revTPSS gives Ta2Ru8Al7Ge in Amm2, #38 a volume of 13.9 Å3/atom.
DFT-r2SCAN predicts that Ac4Be3O9 in I213, #199 has a mass per unit volume of 7.82 g cm⁻³, an energy relative to the most stable decomposition products of 134 meV atom⁻¹ and a crystal binding energy relative to isolated atoms of 6.42 eV atom⁻¹.
an optimally tuned hybrid (PBE-based, with a spin-orbit correction) predicts that BiMg2TaO6 in R3, #146 has an offset of the lowest direct gap above the band gap, calculated with the optimally tuned hybrid of 0.16 eV.
HSE06 with spin-orbit coupling where it matters, over all directions gives Ga2Ge2O7 in P21/c, #14 (carriers: electrons) a CBM effective mass of 0.33 m_e.
DFT-r2SCAN predicts that NaGaTe2 in I-42d has a G-modulus of 7 GPa and a Young's modulus of 20 GPa.
DFT-r2SCAN gives FeAl7Ta16O48 in Cmmm, #65 a largest atomic magnetic moment of 3.31 μ_B, a μ_0M of 0.01 T and an E(lowest non-FM order) − E(FM) of -33 meV per magnetic atom.
a learned potential, on slabs that it relaxed and DFT didn't predicts that KCa2Ta3O10 in P21/m, #11 has an area-weighted surface energy of the Wulff shape (MLIP-relaxed slabs, no DFT relaxation) of 0.75 J/m², a relative area of the predominant {hkl} family on the equilibrium crystal shape (ECS), from MLIP-optimized slabs without DFT reoptimization of 57 %, a flatness of the Wulff construction from slabs optimized with a machine-learned interatomic potential and not with DFT of 2.84, a Wulff shape elongation (MLIP-relaxed slabs, no DFT relaxation) of 1.02 and a Wulff particle sphericity Ψ (surface slabs relaxed by a machine-learning force field, not DFT) of 0.74.
DFT-r2SCAN gives LuMnVO4 in P4122, #91 a magnetic moment per atom of 0.43 μB/atom.
DFT-r2SCAN predicts that ZrNb3In10 in Amm2, #38 has a magnetic moment per atom of 0.00 μB/atom.
DFT-r2SCAN predicts that RbGdO2 in R-3m, #166 has an E_form of -2.86 eV atom⁻¹.
DFT-r2SCAN gives antiperovskite PtCu3N a magnetic moment per atom of 0.00 μB/atom.
the study of doping limits (r2SCAN+rVV10, against HSE06's band edges) predicts that NaAlSiTeSe3 in P1, #1 has a p-type Fermi level limit above E_v of 1.09 eV, an upper limit of the Fermi level under n-type doping, measured down from the CBM of 0.96 eV and a minimum of the electron and hole doping limits of 0.96 eV.
RPBE predicts that Ni2GeAs in P-6m2, #187 (slab: large) has a ΔE_C (RPBE) of 3.40 eV, a RPBE-calculated adsorption energy E_ads for CH3 of 0.52 eV and an energy of adsorption of C minus that of CH3 using the Hammer–Hansen–Nørskov revised PBE (RPBE) functional of 2.88 eV.
RPBE gives MnCo10Al9(130) in P1, #1 a ΔE_H (RPBE) of -0.61 eV, a ΔE_N (RPBE) of -0.56 eV and a RPBE adsorption energy of H relative to that of N of -0.05 eV.
DFT-r2SCAN gives CoOs2Au2Al4(010) in Cmcm, #63 (treated as non-magnetic) a surface energy per unit area of 1.08 J/m².
DFT-HSE06 gives CaYMnNbO6 in Pc, #7 a calculated E_g (direct) of 3.35 eV and a calculated band gap including spin-orbit coupling of 3.35 eV.